Calculated properties

DFT-r2SCAN run on Sc3RuAl2 (P4/mmm) finished: lattice constant a = 3.309 Å, lattice constant c = 10.02 Å
HSE06+D3(BJ) run on TiZrTaSe6 (R3) (remark: doubtful: it includes the strain energy of another functional's geometry) finished: formation energy = -1.20 eV per atom
DFT-r2SCAN run on LaNb2Al4(100) slab (I4/mmm), 14.0 Å slab finished: surface energy = 1.60 J/m²
DFT-r2SCAN run on Bi4S5Se (C2/m) finished: formation energy = -0.34 eV per atom
DFT-r2SCAN run on Zn12In (I4/mmm), Ga substituting for Zn (site 3 of 3), 8.33% Ga finished: density of states within about 0.4 eV of the Fermi level = 0.297 states/eV per atom
DFT (LDA) run on CuSnBiSe3 (P21/m) finished: theoretical widest gap near the Fermi level = 0.497 eV, theoretical gap between filled and empty levels = 0.497 eV
DFT-HSE06 run on NbAu4(110) slab (I4/m), 13.5 Å slab finished: work function = 5.13 eV
DFT-r2SCAN run on ZrV7C4S4 (C2/m), close pair finished: shortest distance between the two Zr atoms = 3.002 Å
HSE06+D3(BJ) run on SnTeS4 (Pmn21) finished: theoretical smallest direct gap = 1.542 eV, hole mass (harmonic mean over directions) = 0.666 m_e
r²SCAN+D3(BJ) run on LaOsGe3(100) slab (I4mm), 13.2 Å slab finished: density of states within about 0.2 eV of the Fermi level = 0.416 states/eV per atom
DFT-r2SCAN run on MnRuCoSi (F-43m), (110) surface, 4.0 Å film finished: work function = 4.51 eV
PET-OMAD-S (machine-learned potential) run on K4PdAs2 (R-3m) finished: volume = 35.1 Å³ per atom
DFT-PBEsol run on Cu5NiSn2 (Pmm2) finished: volume = 13.5 Å³ per atom
DFT (LDA) run on Sb6Se4Te5 (P-1), neutral Se vacancy (6-fold site), 30-atom cell, from the pure elements (remark: doubtful: it includes the strain energy of another functional's geometry) finished: formation energy = 2.05 eV
DFT-HSE06 run on Mn5Si3-type pentatitanium trisilicide, substitutional indium on the silicon site (In_Si), substituted fraction x = 1/12 finished: substitution energy = 2.45 eV
HSE03 run on PdPtGe(10-10) slab (P6_3mc), 14.2 Å slab (remark: doubtful: it includes the strain energy of another functional's geometry) finished: surface energy = 1.72 J/m²
DFT-r2SCAN run on ScCu2Si (Cmcm), substitutional antimony on the silicon site (Sb_Si), substituted fraction x = 1/8 finished: density of states within about 0.4 eV of the Fermi level = 0.371 states/eV per atom
HISS run on GaAlPSb(010) slab (Cm), 10.2 Å slab finished: theoretical smallest direct gap = 1.866 eV
r²SCAN+D3(BJ) run on titanium dibromide (C2/m) finished: lattice constant a = 13.63 Å, lattice constant b = 3.408 Å, lattice constant c = 6.157 Å
DFT-PBEsol run on YScAgZn (F-43m) finished: elastic constant C44 = 40.62 GPa, Poisson's ratio (Hill average) = 0.324, longitudinal speed of sound in a polycrystal = 4.416 km/s, transverse speed of sound in a polycrystal = 2.255 km/s, elastic Debye temperature = 273.9 K
DFT-PBEsol run on LaNi2SbN(100) slab (Cmcm), 7.5 Å slab finished: work function = 3.99 eV
DFT-HSE06 run on MgIrP (Pnma) finished: theoretical band gap = 0.00 eV
rev-vdW-DF2 run on red lead (Pbam), substitutional arsenic on the lead site (As_Pb) (site 1 of 2), substituted fraction x = 1/12 finished: theoretical widest gap near the Fermi level = 0.216 eV, theoretical gap between filled and empty levels = 0.000 eV; vs experimental value: undoped Pb3O4 (P42/mbc): band gap = 2.1 eV (diffuse reflectance spectroscopy)
SG4 run on Ta6GeSe11 (P31m), middle pair finished: density of states within about 0.4 eV of the Fermi level = 0.687 states/eV per atom
DFT-r2SCAN run on antimony trisulfide, neutral antimony vacancy defect (Vac_Sb) (3-fold site) in a sheet, calculated in a cell of 30 atoms (remark: doubtful) finished: electron affinity = 5.27 eV
MS1 run on Pt8Sb (I4/mmm), neutral platinum vacancy defect (Vac_Pt) (next to 11 Pt and 1 Sb), supercell size: 27 atoms, chemical potential limit: Sb-rich (remark: doubtful: it includes the strain energy of another functional's geometry) finished: formation energy = 0.91 eV
DFT-r2SCAN run on calcium stannate (R-3), substitutional platinum on the calcium site (Pt_Ca), substituted fraction x = 1/6 finished: substitution energy = 8.13 eV
HISS run on NaCuBrI(11-20) slab (P3m1), 10.8 Å slab finished: theoretical smallest direct gap = 3.797 eV
DFT-HSE06 run on TaNiSi (R-3m), substitutional germanium on the silicon site (Ge_Si), substituted fraction x = 1/8 (remark: doubtful: it includes the strain energy of another functional's geometry) finished: substitution energy = 0.44 eV
DFT-PBEsol run on cubic niobium-tin, substitutional cobalt on the niobium site (Co_Nb), substituted fraction x = 1/24 finished: substitution energy = 0.27 eV
HSE12 run on Cs2AlGaC4O12 (P-1) (remark: doubtful: it includes the strain energy of another functional's geometry) finished: energy of mixing from CsAlC2O6 and CsGaC2O6 in the R-3 structure = 0.846 meV/atom
DFT-PBEsol run on Rh2Ga2Ge (P-3m1) finished: density of states within about 0.2 eV of the Fermi level = 0.522 states/eV per atom, shear modulus (Hill average) = 47.44 GPa, Young's modulus (Hill average) = 129.4 GPa, elastic constant C11 = 215.3 GPa, elastic constant C12 = 115.2 GPa, elastic constant C13 = 134.1 GPa